Calculated properties

With r²SCAN+rVV10, we obtain for Zn5TeSe4 (I-4, #82) a density of 5.45 g cm⁻³, a ΔE vs. competing phases of 10 meV per atom and a cohesive energy of 2.93 eV/atom.

With DFT (r2SCAN), we obtain for Rh4P5Te3 (R3, #146) a density of 7.39 g cm⁻³, a cohesive energy of 4.34 eV/atom and a total density of states (TDOS) at EF of 0.394 per eV per atom.

With r²SCAN+rVV10, we obtain for BaBeS2 (C2/c, #15) a net magnetic moment μ of 0.00 μB per atom.

Calculations on the (001) BaPtZn surface (P4/nmm, #129) with r²SCAN+rVV10 yield an electron work function of 2.13 eV.

With DFT (r2SCAN), we obtain for TlCaF3 (R3c, #161) a mean surface energy of the equilibrium morphology of 0.40 J/m2, a flatness of the equilibrium crystal habit of 1, an elongation of the Wulff shape of 1 and a formation energy of a 5-nanometer particle of -3.201 eV/atom.

Calculations on CeHTe (P63/mmc, #194) with r²SCAN+rVV10 yield a density of 6.81 g cm⁻³ and a cohesive energy of 4.39 eV/atom.

With r²SCAN+rVV10, we obtain for Cs2NaAlCl6 (Fm-3m, #225) a density of 3.33 g cm⁻³, a ΔE vs. competing phases of -9 meV per atom and a cohesive energy of 3.61 eV/atom.

Calculations on SnS:Na ([Na] = 10^19.25 cm⁻³, growth temperature 250 °C, anion share 1) with our DFT code (r²SCAN) (remark: in holes, at the solubility limit) yield a common logarithm of the doping limit per cubic centimetre of 19.96.

With HSE06+D3, we obtain for CsLiO (P4/nmm, #129) a formation energy of -1.56 eV/atom.

With DFT (r2SCAN), we obtain for NpNi2BN (Cmcm) a formation energy of -0.84 eV/atom.

With band alignment in G0W0 (on r²SCAN's bands), we obtain for the (001) AgSnF7 surface (P-1, #2) an ionization energy (G0W0) of 11.58 eV and an electron affinity χ of the lowest-energy surface from G_0W_0 of 7.09 eV.

Calculations on InP:Mg ([Mg] = 10^18 cm⁻³, growth temperature 1000 °C, anion share 0.6) with VASP (PBEsol with hybrid band edges) yield a log₁₀ of the valence-band hole concentration in cm⁻³ of 17.88, an acceptor ionization energy of 0.0331 eV, a log₁₀ of the solubility C_sol in cm⁻³ of 19.61 and a μ − μ_sat of -0.417 eV.